Computed values

Within rev-vdW-DF2, the reaction NiCp2* → Ni(cyclo[CCHCHCHCH])(Cp)* + H* on Ni-terminated δ-Ni2Si(100) (axes b < a < c) (remark: this method missed its lab check) is found to have a forward activation barrier from the adsorbed reactant of 0.97 eV and an E_TS relative to the gas-phase reactant of -0.77 eV. cyclo[CCCHCHCH]* ⟶ CHCHCCCH* on CoSi(100) with mixed Co/Si termination was studied in RPBE//rev-vdW-DF2 (remark: the saddle has no imaginary mode on a rigid slab), where its forward activation barrier from the adsorbed reactant equals 1.34 eV.